Simulation summary

Sb4S3SeTe2, neutral Te vacancy (6-fold site) in a sheet, 20-atom supercell by r2SCAN+D3(BJ) (remark: doubtful) -> E_vac − EF 4.6 eV
B11 TiAg (space group P4/nmm, No. 129), (110) face, film 6.1 angstroms in thickness by DFT-LDA -> E_vac − EF 4.3 eV
magnesia (MgO), film, in (001) orientation,, roughly 8 Å in thickness, outermost O sites occupied by Se by DFT-LDA -> E_vac − EF 4.9 eV
FeI2 (space group P-3m1), sheet, 3 layers by DFT (r2SCAN) (remark: not the ground state) -> E_vac − EF 5.0 eV
gold (Au) (space group I4/mmm, No. 139), (100) face, film 8.5 angstroms in thickness by DFT (PBE) -> E_vac − EF 4.9 eV [experiment: Au (fcc, Fm-3m): work function = 5.22 eV (single crystal, (100) face)]
CuSnO2 (space group P4mm, No. 99), ultrathin sheet, 1 ML by PBE+D3(BJ) (remark: doubtful) -> E_vac − EF 5.1 eV
SrNi2As2, (101) film, about 8 Å thick (on the ordered crystal's own axes) by DFT (PBEsol) -> E_vac − EF 4.4 eV
Pt3Te2 (space group I4/mmm, No. 139), ultrathin sheet, thickness of 4 layers by PBE+D3(BJ) -> E_vac − EF 3.8 eV
ZrTiSi4 (space group F222, No. 22), (110) face, film 4.2 angstroms in thickness by DFT (PBEsol) -> E_vac − EF 3.7 eV
elemental silver (Ag) (space group R-3m, No. 166), (0001) face, film 21.3 angstroms in thickness by vdW-DF-cx (remark: doubtful) -> E_vac − EF 4.7 eV [experiment: Ag (Fm-3m): work function = 4.26 eV (flagged relatively uncertain, photoemission)]
Fe4Ni, (100) film, about 12 Å thick ({211} on the underlying cubic axes) by PBE+rVV10L -> E_vac − EF 4.2 eV
La2CoRuO6 (space group P21/c), (010) surface, 8.6 Å film by DFT (PBE) -> E_vac − EF 4.1 eV